Calculations on Cl_O in amorphous In-Ga oxide (In:Ga = 1:1) (O site, original bond lengths 1.83 Å (Ga), 2.09 Å (In), 2.10 Å (In), Fermi energy at the CBM, relative to ½Cl2 and ½O2) with HISS (remark: a learned potential made the glass; not checked against measurements; one site in one model; includes a lasting rearrangement of the glass) yield a formation energy (charge +1) of 1.84 eV. With HSE, we obtain for (O2)_i in a-InZnO (In:Zn = 2:1) (at a site beside a void where it rests at charge 0 as a triplet O2 molecule, with O bonded to Zn at 2.45 Å, and O bonded to In at 2.59 Å, Fermi level at the conduction band minimum, against O2 gas) (remark: a learned potential made the glass; not checked against measurements, and a related check on crystals missed; without dispersion; one site in one model; includes a lasting rearrangement of the glass) a formation energy (charge -1) of 1.15 eV. Calculations on CH3CHI adsorbed on Ru(0001) precovered with 1.9 (Cp) per nm² (1.59 nm² cell) with rev-vdW-DF2 (remark: this method missed its lab check on clean surfaces; an adsorbed state may be short-lived) yield a formation energy (against CH4(g), HI(g) and H2(g)) of 2.01 eV. With HSE, we obtain for O at an interstitial site in amorphous In-Ga-Zn oxide (In:Ga:Zn = 10:1:1 at. ratio) (mean over sites, Fermi level at the conduction band minimum, against ½O2) (remark: a learned potential made the glass; not checked against measurements, and a related check on crystals missed) a formation energy (charge -2) of -0.26 eV. With HSE, we obtain for V_O near the a-La2O3/a-HfO2 interface (4.1 Å from interface 2 in a-HfO2, coordinated by 3 Hf, E_F at the a-La2O3 VBM, chemical potential referenced to O2 molecules) (remark: one site in one model; not checked against measurements) a formation energy (charge +1) of 3.26 eV, a formation energy (charge 0) of 6.41 eV, a formation energy (charge -1) of 10.66 eV and a formation energy (charge -2) of 14.83 eV. With RPBE//rev-vdW-DF2, we obtain for N atom adsorbed on Mo(110) at a PF3 precoverage of 3.6 nm⁻² (1.12 nm² of surface per periodic cell) (remark: the same calculation in rev-vdW-DF2 missed its lab check on clean surfaces) a formation energy (against NH3(g) and H2(g)) of -0.71 eV and a change in adsorption energy from the clean surface (positive if weaker) of -0.12 eV. Calculations on CH3-precovered (7.8 nm⁻²), Si-terminated NbSi2(10-12) with adsorbed SiH2CH3 (1.53 nm² of surface per periodic cell) with optB88-vdW//rev-vdW-DF2 (remark: the same calculation in rev-vdW-DF2 missed its lab check on clean surfaces; the surface itself rearranges; the layer rearranges into a higher form than its reference, and a lower one may exist; an adsorbed state may be short-lived; may include a further rebuilding of the surface) yield a formation energy (against CH4(g), SiH4(g) and H2(g)) of 0.44 eV and a change in adsorption energy from the clean surface (positive if weaker) of 1.08 eV. With HISS, we obtain for an O vacancy in the interfacial region of orthorhombic HfO2(100) on amorphous Al2O3 (5.9 Å into the orthorhombic HfO2 from interface 1, at a site bonded to 3 Hf, Fermi level at the VBM of orthorhombic HfO2, against O2 molecules) (remark: one site in one model; not checked against measurements) a formation energy (charge +1) of 2.10 eV, a formation energy (charge 0) of 6.92 eV, a formation energy (charge -1) of 12.99 eV and a formation energy (charge -2) of 18.91 eV. With rev-vdW-DF2, we obtain for SiH2I adsorbed on a silicon-terminated CoSi2(111) slab precovered with 5.4 cobalt atoms per nm² (1.12 nm² of surface per periodic cell) (remark: this method missed its lab check on clean surfaces) a formation energy (against SiH4(g), HI(g) and H2(g)) of -3.57 eV and a change in adsorption energy from the clean surface (positive if weaker) of -1.76 eV. Calculations on near-interface O interstitial in Al2O3/Ge(001) (0.5 Å into the Ge from interface 2, the lower (001) face of Ge against Al2O3, bonded to 3 Ge at charge 0, bonded to 1 Al + 2 Ge at charge -2, Fermi level at the VBM of Ge, against O2 molecules) with HISS (remark: one site in one model; includes a wider rearrangement of the stack; the defect moves or rebonds away from this site; not converged with the cell's size; not checked against measurements) yield a formation energy (charge -1) of -0.85 eV. With optB88-vdW//rev-vdW-DF2, we obtain for Al(CH3CH(CH2)CH3)Cl adsorbed on Al-terminated NiAl(100) (remark: the same calculation in rev-vdW-DF2 missed its lab check) a formation energy (against Al(s), CH4(g), HCl(g) and H2(g)) of -0.51 eV. With r²SCAN+rVV10//rev-vdW-DF2, we obtain for ZrI at Al-terminated ZrAl3(110) (D0₂₃ phase) (remark: the same calculation in rev-vdW-DF2 missed its lab check) a formation energy (against Zr(s), HI(g) and H2(g)) of -2.28 eV.